Calculated properties

| Crystal | System | Method | Remark | Result |
|---|---|---|---|---|
| CH4 adsorption complex on an isolated two-dimensional WS2 single layer | coverage 0.72 × 10¹⁴ cm⁻², molecular state | r2SCAN+rVV10 | not checked against measurements | Ead (negative values indicate attraction to the surface) -0.12 eV |
| Sn(NMe2)4 adsorbed on chlorinated rutile TiO2(110), with 2.6 terminal Cl and 2.6 bridging Cl per nm² | coverage 0.87 × 10¹⁴ cm⁻², molecular state | HSE06-D3//r2SCAN+rVV10 | not checked against measurements; the gap nearly closes, so it's sensitive to the cell and method; depends on the slab's thickness; a bond of the surface opens | Ead (negative values indicate attraction to the surface) -1.17 eV |
| RuCp2 adsorbed on β-Si3N4(0001) with 6.0 OH and 6.0 NH per nm² | coverage 0.67 × 10¹⁴ cm⁻², molecular state | ωB97M-V//r2SCAN+rVV10 | not checked against measurements; the surface is metastable, as it has a lower form | Ead (negative values indicate attraction to the surface) -0.69 eV |
| [AlMe2Cl]2 adsorbed on hydroxylated α-Al2O3(0001), with 15.3 bridging OH per nm² | coverage 0.73 × 10¹⁴ cm⁻², molecular state | HSE06-D3//r2SCAN+rVV10 | not checked against measurements; partly dissociated, with a bond stretched by over 18% | Ead (negative values indicate attraction to the surface) -1.82 eV |
| AlF* on Rh(111) | - | optB88-vdW//rev-vdW-DF2 | the same calculation in rev-vdW-DF2 missed its lab check | adsorption energy, with more negative values meaning stronger binding -3.13 eV; formation energy relative to Al(s), HF(g) and H2(g) -3.28 eV |
| phenol adsorbed on bare NiSi(010), in the setting Pnma, whose b is the shortest axis | coverage 0.89 × 10¹⁴ cm⁻², molecular state | vdW-DF2 | not checked against measurements; the thin slab distorts; the surface is metastable, as it has a lower form | Ead (negative values indicate attraction to the surface) 0.02 eV |
| W(CO)6 at the mono-H-terminated Si(111) surface, one H per topmost Si | coverage 0.87 × 10¹⁴ cm⁻², molecular state | ωB97M-V//r2SCAN+rVV10 | not checked against measurements | Ead (negative values indicate attraction to the surface) -0.35 eV |
| CH4 adsorbed on fluorinated bixbyite Y2O3(111), with 3.1 bridging F per nm² | coverage 0.52 per nm², intact | HSE06-D3//r2SCAN+rVV10 | not checked against measurements | Ead (negative values indicate attraction to the surface) -0.34 eV |
| adsorbed C2H4 on Al/Co-terminated CoAl(110) | - | rev-vdW-DF2 | this method missed its lab check | adsorption energy, with more negative values meaning stronger binding -1.40 eV; reaction energy of formation from gaseous CH4 and gaseous H2 0.96 eV |
| pyridine adsorbed on bare α-quartz SiO2(0001), closed by siloxane bridges | coverage 0.70 × 10¹⁴ cm⁻², molecular state | r2SCAN+rVV10 | not checked against measurements | Ead (negative values indicate attraction to the surface) -0.40 eV |
| SiH4 adsorbed on bare Au(111) | coverage 0.86 per nm², intact | r2SCAN+rVV10 | this method missed its lab check; the real surface's reconstruction is left out | Ead (negative values indicate attraction to the surface) -0.33 eV |
| pyrrole adsorbed on hydroxylated monoclinic ZrO2(-111), with 4.5 bridging OH per nm² | coverage 0.75 × 10¹⁴ cm⁻², molecular state | r2SCAN+rVV10 | not checked against measurements | Ead (negative values indicate attraction to the surface) -1.00 eV |
| trisilylamine adsorbed on amorphous HfO2 with 6.7 OH per nm² | coverage 0.84 × 10¹⁴ cm⁻², molecular state | HSE06-D3//r2SCAN+rVV10 | not checked against measurements; one small patch, and a learned potential made the glass | Ead (negative values indicate attraction to the surface) -1.11 eV |
| HBr adsorbed on Al-terminated γ-TiAl(110) | - | RPBE//rev-vdW-DF2 | the same calculation in rev-vdW-DF2 missed its lab check | adsorption energy, with more negative values meaning stronger binding -0.01 eV |
| Mo(PhEt)2 adsorbed on Mo(110) precovered with 0.6 PhEt per nm² | 1.75 nm² cell, PhEt: ethylbenzene | RPBE//rev-vdW-DF2 | the same calculation in rev-vdW-DF2 missed its lab check on clean surfaces | adsorption energy, with more negative values meaning stronger binding 0.72 eV; change in adsorption energy relative to the clean surface (positive = weaker binding) 0.50 eV |
| HF adsorbed on fluorinated bixbyite In2O3(111), with 3.4 bridging F per nm² | coverage 0.56 per nm², intact | RPA@PBEsol//r2SCAN+rVV10 | not checked against measurements; partly dissociated, with a bond stretched by over 18%; at best metastable, as a reacted form is lower in r2SCAN+rVV10; a bond of the surface opens | Ead (negative values indicate attraction to the surface) -0.95 eV |